Simulation summary

compound	space group	functional	volume [Å³ per atom]
tetragonal Cs$_2$Na$_2$Mg$_4$As$_3$P	I4mm, #107	LDA	26.7